DFT results

Ti-Co compound Ti5Co3 (No. 123); r²SCAN+rVV10; density of states within about 0.4 eV of the Fermi energy 0.754 states/eV per atom; DOS spin polarization near E_F 18.59 %; maximum site-projected spin moment 1.343 Bohr magnetons